DFT results

Ti5Si3 (P63/mcm), Nb substituting for Ti (8-fold site), 1 in 30
functional: r²SCAN
density of electronic states g(E) within roughly 0.4 eV on either side of the Fermi level: 0.629 states/eV per atom

La2Rh4Ga3Al (P-4m2), neutral Rh vacancy (site 3 of 3), 30-atom cell
functional: r2SCAN+D3(BJ)-ATM
density of electronic states g(E) within roughly 0.4 eV on either side of the Fermi level: 0.534 states/eV per atom

Ga3 Pd1 Sc4 (Pmm2)
functional: r2SCAN+SOC
density of electronic states g(E) within roughly 0.4 eV on either side of the Fermi level: 0.693 states/eV per atom

Ga4 Pd4 Y3 (C2/m), neutral Pd vacancy (VPd) (6-fold site), calculated in a cell of 33 atoms
functional: HSE06
remark: doubtful: the average over energy may be far from the value at the Fermi level itself, and can even change the other way
density of electronic states g(E) within roughly 0.4 eV on either side of the Fermi level: 0.454 states/eV per atom